Computed values

| crystal | case | method | remark | result |
|---|---|---|---|---|
| dried a-SiO₂ substrate with strained Si exposed at the surface and free OH at 1.4 groups/nm² | reaction SiH3Me → SiH2Me* + H* (opening one of the surface's Si-O bonds; SiH3Me = methylsilane), 1.45 nm² cell | r2SCAN+rVV10 | one patch of a glass that a learned potential made; the slab has a lower form | length of the new Si-O bond in the product 1.66 Å; length of the new H-Si bond in the product 1.45 Å |
| (2×1) Si(100) with H on every dimer atom, one each | etch step (*Si)2Si(OH)2 + H2O(g) → (*Si)Si(OH)3 + *SiH (H2O breaking the Si-Si back bond; once the site has reacted with 1 H2O), 1.18 nm² cell | r2SCAN+rVV10 | - | length of the newly formed Si-O bond in the product 1.64 Å; length of the newly formed Si-H bond in the product 1.49 Å |
| amorphous HfO₂ surface with an OH density of 6.7 nm⁻² | reaction SiMe2(nBu)(NMe2) → SiMe2(nBu)* + NMe2* (SiMe2(nBu)(NMe2) = butyl(dimethylamino)dimethylsilane), 1.19 nm² cell | r2SCAN+rVV10 | one patch of a glass that a learned potential made | length of the new Si-O bond in the product 1.73 Å; length of the new N-Hf bond in the product 2.14 Å |
| bare rutile TiO2(110) | reaction SiMe3(NMe2) → SiMe3* + NMe2* (dissociative adsorption), 1.15 nm² cell | r2SCAN+rVV10 | sensitive to the slab's thickness | Si-O bond length of the newly formed bond in the product 1.69 Å; N-Ti bond length of the newly formed bond in the product 1.89 Å |
| amorphous Si3N4 with 4.3 NH2 and 4.3 NH per nm² | etch step (*N)3Si(OH) + H2O(g) → (*N)2Si(OH)2 + *NH (H2O breaking the Si-N back bond, with a neighbouring group of the surface as the proton's relay), at the Si that starts bonded to O at 1.65, N at 1.74, N at 1.75 and N at 1.77 Å, whose 1.75 Å bond breaks, 1.16 nm² cell | r2SCAN+rVV10 | its edge-sharing tetrahedra may be unusually reactive; one patch of a glass that a learned potential made; one site of one small amorphous model; the surface is metastable, as it has a lower form | length of the newly formed Si–O bond in the product 1.64 Å; length of the new N-H bond in the product (shorter of two) 1.01 Å; length of the new N-H bond in the product (longer of two) 1.02 Å |
| amorphous Al₂O₃ surface with an OH density of 7.2 nm⁻² | reaction SiMe3Cl → SiMe3* + Cl* (SiMe3Cl = chlorotrimethylsilane), 1.11 nm² cell | r2SCAN+rVV10 | one patch of a glass that a learned potential made; the slab has a lower form | length of the new Si-O bond in the product 1.77 Å; length of the new Cl-Al bond in the product 2.33 Å |